Calculated properties

Crystal; Space group; Functional; Result
La3Zn3Ga2; Cmcm; DFT (r2SCAN); "mean Bader charge (La) 1.28 e; mean Bader charge (Zn) -0.68 e; mean Bader charge (Ga) -0.90 e"
Li4ZnBr6; Cc, No. 9; r²SCAN+rVV10; "nearest neighbours (Zn–Br) 2.35 Å; nearest neighbours (Li–Br) 2.54 Å"
Cu2ZrS3; C2/m, No. 12; DFT (r2SCAN); "shear modulus 23.2 GPa; Young's modulus 61.2 GPa; Poisson ratio 0.32; density 4.62 g/cm³; hydrostatic bulk modulus 48.6 GPa; universal anisotropy index 1.6"
VSe4Br; C2/c, No. 15; r²SCAN+rVV10; "electron mass within layers 1.5 m_e; electron density of states mass 4.9 m_e; effective density of conduction states at 300 K 2.7e+20 per cm³; distance to the next conduction band 1.07 eV; hole mass 1.3 m_e; hole mass within layers 0.99 m_e"